Calculated properties

According to r2SCAN ΔSCF on r2SCAN+rVV10 geometries, a surface Ni atom (bonded to 5 Si, and to I of the adsorbate; level with the adsorbate-free surface's top heavy atom) beside intact adsorbed SiI4 on clean NiSi(010) (Pnma setting, b the shortest axis) (coverage 0.89 per nm²) (remark: its lab check passed, but had no case like this; the thin slab distorts; the surface is metastable, as it has a lower form; partly dissociated, with a bond stretched by over 18%; its calibration, in a metal, may not carry over; at best metastable, as a reacted form is lower) has a Ni 2p3/2 core-level binding energy relative to E_F (calibrated against one experimental peak) of 852.79 eV.
At the DFT-r2SCAN level, an O atom (bonded to 1 Ga and 2 Zn; 3.86 Å from the defect) at interstitial H (charge +1; as a hydroxyl; nearest metals Ga at 2.3 Å, Zn at 2.4 Å, Zn at 2.5 Å, Ga at 2.7 Å and Ga at 2.8 Å) in amorphous Ga-Zn oxide (Ga:Zn = 1:1) (remark: not checked against measurements; a learned potential made the glass; without the cell's charged background, about 0.2 eV higher per unit of positive charge; with the core hole its sign may differ) shows an initial-state O 1s core-level binding energy shift relative to the O average in the defect-free film of 0.04 eV and an O 1s binding energy shift in the initial-state approximation, relative to the same atom without the defect of 0.06 eV.
According to binary-encounter-Bethe (BEB) theory on G0W0 levels//ωB97X-D3(BJ), gaseous Ti(MeCp)I3 (name: triiodo(methylcyclopentadienyl)titanium) (remark: not checked against measurements) has a Maxwell-averaged electron ionisation rate coefficient ⟨σv⟩ at T_e = 2 eV of 2.1e-15 m³/s, a Maxwell-averaged electron ionisation rate coefficient ⟨σv⟩ at T_e = 3 eV of 1.3e-14 m³/s, a Maxwell-averaged electron ionisation rate coefficient ⟨σv⟩ at T_e = 5 eV of 7.1e-14 m³/s and a Maxwell-averaged electron ionisation rate coefficient ⟨σv⟩ at T_e = 10 eV of 3e-13 m³/s.
According to ωB97X-D3(BJ), gaseous LaCl2(OSiMe3) (name: dichloro(trimethylsiloxo)lanthanum) has a Hirshfeld charge on La of 1.01 e, a Hirshfeld charge per Cl atom of -0.35 e and a Hirshfeld charge on the trimethylsiloxo ligand of -0.31 e.
At the DFT-PBEsol level, GaSb (F-43m) (in biaxial tension in (111), equal strains in the plane, free along its normal) shows a mean in-plane Cauchy stress at a biaxial strain of 24% of 8.99 GPa and a mean in-plane Cauchy stress at a biaxial strain of 26% of 8.71 GPa.
According to LAK on r2SCAN geometries, an O atom (bonded to 2 In and 1 Ga; to 1 In and 2 Ga without the defect; 2.41 Å from the defect) at an O vacancy (charge +2; the missing O was bonded to 1 In and 2 Ga; nearest metals Ga at 2.4 Å, Ga at 2.6 Å, In at 2.6 Å, In at 3.0 Å and Ga at 3.1 Å) in In-Ga-O in the amorphous phase (In:Ga at. ratio 1:5) (remark: such values missed their lab check; a learned potential made the glass; includes a lasting rearrangement of the glass) has a NQCC C_Q for ¹⁷O of 4.60 MHz.
At the DFT-PBEsol level, randomly distributed Pt_Al substitutional defects in Al (Fm-3m) (12.0 per 100 lattice sites) shows a density of states at the Fermi level of 0.36 states/(eV atom).
At the HSE06 on r2SCAN geometries level, an O atom (bonded to 3 In; 2.52 Å from the defect) at an O vacancy with one H 2.8 Å away (charge -1; as H on metal; the missing O was bonded to 3 In and 1 Ga; the metals nearest to the vacant site are Ga at 1.4 Å, In at 2.0 Å, In at 2.5 Å, In at 3.6 Å and Ga at 3.9 Å) in a-InGaZnO (In:Ga:Zn = 3:1:1) (remark: such values missed their lab check; a learned potential made the glass; metals trap two of the electrons, and in HSE06 such forms are almost never as stable as charge +1) shows a NQCC C_Q for ¹⁷O of 4.94 MHz.
According to RPBE//rev-vdW-DF2, the reaction Ni(acac)2* + H* → Ni(acac)* + Hacac* on Al-terminated NiAl(100) (Hacac: acetylacetone (enol), acac: acetylacetonate) (remark: the path may rise further; an H atom lies under the surface at this top, so a lower path may exist; the barrier may be far too high, as the path may not begin at the reactant's lowest pose; only an estimate, as no saddle converged) has an activation barrier with respect to the separately adsorbed reactants of 2.56 eV.
According to PBEsol on HSE06 geometries, a substitutional Ni atom in cubic diamond (C) (charge +1, spin 1/2, about C2v symmetry, nucleus: C with 3 C at 1.47 to 1.52 Å and 1 Ni at 1.75 Å, 1.75 Å from the atom with the most spin, mean of 2 alike) has a carbon-13 contact hyperfine coupling of 21.5 MHz, an axial component b of the carbon-13 hyperfine tensor (A∥ = a + 2b) of 24.8 MHz and a site spin magnetisation (Voronoi-cell integration) of 0.194 electrons.
According to PBEsol on r2SCAN geometries, Mg diffusion by exchange with a vacancy in Re (P6_3/mmc) (on Re's site, paired with a vacancy of Re) (remark: not checked against measurements) has a barrier to migration parallel to the (001) plane of 1.76 eV, an upper bound on the barrier to 3D long-range migration, E_m of 1.92 eV, a highest transition-state energy among the impurity hops, referenced to the ground-state impurity–vacancy complex of 0.82 eV and an impurity–vacancy binding energy (positive if attractive) of 0.26 eV.
At the HSE06-D3(BJ)//r2SCAN+rVV10 level, the etch step (*O)3SiF + HF(g) + HF(g) → (*O)2SiF2 + *OH + HF(g) (HF breaking the Si-O back bond, with a second HF as the proton's relay; once the site has reacted with 1 HF) on bare α-quartz SiO2(0001) closed by siloxane bridges (1.44 nm² cell) (remark: r2SCAN+rVV10 missed its lab check on barriers) shows an activation energy E_a with respect to the adsorbed reactant state of 0.88 eV, a transition-state energy relative to the separated reactants of 0.23 eV and an E_a,rev (from adsorbed products) of 0.26 eV.
At the PBEsol on HSE06 geometries level, interstitial Ni in alpha-Al2O3 (R-3c) (charge +1, spin 1/2, about Ci symmetry, nucleus: Ni with 6 O at 2.01 to 2.13 Å and 2 Al at 2.18 Å, part of the defect and with the most spin) (remark: transition-metal guests' couplings missed their lab check; much of the isotropic part may be the PAW potential's error; the orbital term is left out, and may be large) shows an A_iso(⁶¹Ni) of 66.2 MHz.
At the r2SCAN with a full core hole level, an O atom (neighbours Ga at 1.89 Å (which has 4 O), Ga at 1.91 Å (4 O), Ga at 2.01 Å (5 O); 1.68 Å from the defect) at an O vacancy (charge +2; the missing O was bonded to 3 Ga; nearest metals Ga at 1.6 Å, Ga at 2.0 Å, Ga at 2.1 Å, Ga at 3.6 Å and Ga at 3.6 Å) in amorphous Ga2O3 (1 eV broadening, energy scale calibrated to ZnO's measured peak) (remark: such values missed their lab check; a learned potential made the glass; includes a lasting rearrangement of the glass) shows a leading-edge position of the O K-edge XAS at σ_abs = 0.25 Mb of 532.52 eV, a spectral centroid E_c of the oxygen K-edge absorption in the range 528 to 548 eV of 538.40 eV, a photon energy of the 1st of 2 absorption maxima at the oxygen K edge of 534.1 eV and an O K-edge absorption peak energy (2nd of 2 peaks) of 540.9 eV.
According to DFT-r2SCAN, an O atom (bonded to 2 Ga and 1 Zn; to 2 Ga and 2 Zn without the defect; 2.52 Å from the defect) at interstitial H (charge -1; as H on metal; nearest metals Ga at 1.6 Å, Zn at 1.8 Å, Ga at 3.0 Å, Ga at 3.1 Å and Ga at 3.2 Å) in Ga-Zn-O in the amorphous phase (Ga:Zn at. ratio 2:1) (remark: such values missed their lab check; a learned potential made the glass; usually not the lowest form at this charge; includes a lasting rearrangement of the glass) has a NQCC C_Q for ¹⁷O of 3.59 MHz and an EFG asymmetry parameter η of 0.47.
At the r2SCAN ΔSCF on HSE06 geometries level, an In atom (bonded to 6 O at 2.16 to 2.36 Å; 1.7 Å from the defect's centre; 1.0 Å into the amorphous In3GaZn2O8 from the interface) at an O vacancy with added 2 H (charge +4; at the interface) in a stack of all-amorphous HfO2-on-In3GaZn2O8 stack (remark: atoms' shifts narrowly missed their lab check; one small model of the interface; includes a wider rearrangement of the stack; the passivant doesn't stay bonded at the defect) shows an E_B(In 3d, with defect) − E_B(In 3d, same atom without defect) of 1.01 eV.
According to rev-vdW-DF2, the band of the O-H stretch of OH bonded to Ge (one mode per cell) at the reacting site after the step O-H* + HfCl4 → O-HfCl3* + HCl on OH/H-terminated Ge(100)-(2×1) (one of each per dimer, all OH on the same side of the dimer row) (1.3 nm² cell) (remark: the product may have lower forms) has a vibrational frequency in the harmonic approximation of 3639 cm-1.
According to r2SCAN+rVV10, a substrate-free HfO2 film 5 cation layers thick, cut parallel to the (111) plane of the non-polar Pbcn crystal (indexed on a 4.9 × 5.7 × 5.2 Å cell, at +1.5% biaxial strain, bare) (remark: not checked against measurements; it may have no barrier to the lower form; only metastable) has a γ_surf (mean of both faces, relative to the equally strained crystal) of 1.70 J/m^2, an energy with respect to strain-free monoclinic bulk (P21/c) of 662.8 meV per cation, an excess energy over the most stable geometry identified for the same slab of 73 meV per cation and an unsigned vacuum potential jump ΔV_vac between opposite faces of 0.00 eV.
At the DFT-r2SCAN level, an In atom (bonded to 6 O; to 5 O without the defect; 2.67 Å from the defect) at an O vacancy holding two H (charge +2; as one H on metal and a hydroxyl; the missing O was bonded to 2 In and 2 Ga; nearest metals Ga at 2.0 Å, In at 2.3 Å, Ga at 2.3 Å, In at 3.0 Å and In at 3.3 Å) in In-Ga-O in the amorphous phase (In:Ga at. ratio 1:1) (remark: such values missed their lab check, which had only other elements; a learned potential made the glass) shows a C_Q (e²qQ/h) of ¹¹⁵In of -347 MHz and an EFG asymmetry parameter η of 0.44.
According to r2SCAN on HSE06 geometries, Cl on C's site next to P on Si's site in 4H-SiC (P63mc) (4H polytype, charge +1, spin 1/2, on the hexagonal site of C and the hexagonal site of Si, about Cs symmetry, nucleus: Si with 3 C at 1.83 Å and 1 Cl at 2.46 Å, with the most spin) has a site spin magnetisation (Voronoi-cell integration) of 0.304 electrons.
According to r2SCAN on HSE06 geometries, Li incorporated on the Zr sublattice in monoclinic ZrO2 (P2_1/c) (charge -2, spin 1/2, about C1 symmetry, nucleus: Zr with 7 O at 2.05 to 2.25 Å, 2.23 Å from the atom with the most spin) (remark: this charge is never the stable one; the isotropic part lacks core polarization; in a test radical the isotropic part was over 25% off the all-electron value) has a b(⁹¹Zr) (axial hf coupling, A∥ = a + 2b) of 0.54 MHz.
According to r2SCAN+rVV10//rev-vdW-DF2, Rh(CO) on Al/Rh-terminated RhAl(110) at an initial Al adatom coverage of 11.9 × 10¹⁴ cm⁻² (1.01 nm² cell) (remark: the same calculation in rev-vdW-DF2 missed its lab check on clean surfaces) has a formation energy referenced to solid Rh and gas-phase CH4, H2O and H2 of -0.33 eV and a change in adsorbate binding energy from the clean surface (positive = weakened, negative = strengthened) of -2.25 eV.
According to r2SCAN+rVV10 with HSE06 band edges, Ga incorporated on the Bi sublattice in BiSbTe3 (P2/m) (an ordered alloy, in the growth that favours it most, with chemical potentials relative to the elements of -0.62 eV for Ga and -0.34 eV for Bi) (remark: an unsure finite-size correction; a lower state may be missing; not checked against measurements) has a formation energy in the -1 charge state with the Fermi level at the valence band maximum of 0.99 eV and a formation energy in the -2 charge state with the Fermi level at the valence band maximum of 1.41 eV.
According to PBEsol ΔSCF on r2SCAN geometries, a complex of O incorporated on the As sublattice and Cu incorporated on the Ga sublattice in zinc-blende GaAs (charge -1, atom: As with 1 Cu at 2.30 Å and 3 Ga at 2.41 to 2.43 Å, 2.3 Å from the defect) (remark: such values missed their lab check; one k-point can split like atoms by about 0.3 eV) has an As 3d XPS chemical shift relative to the defect-free host of -0.64 eV.